Task: estimate the HSE06 on r2SCAN geometries result for a Ga atom (bonded to 5 O at 1.87 to 2.03 Å) in amorphous In-Ga-Zn-O (In:Ga:Zn = 1:4:1) (defect-free, quenched sample 8) (remark: such values missed their lab check; a learned potential made the glass).
Answer: quadrupole coupling C_Q of ⁷¹Ga -13.9 MHz

Task: estimate the LAK on r2SCAN geometries result for a Ga atom (bonded to 4 O; 3.63 Å from the defect) at interstitial H (charge +1; as a hydroxyl; nearest metals Ga at 2.3 Å, Ga at 2.4 Å, Ga at 2.4 Å, Ga at 2.5 Å and Ga at 2.9 Å) in non-crystalline Ga2O3 (remark: such values missed their lab check; a learned potential made the glass).
Answer: quadrupole coupling C_Q of ⁷¹Ga 20.9 MHz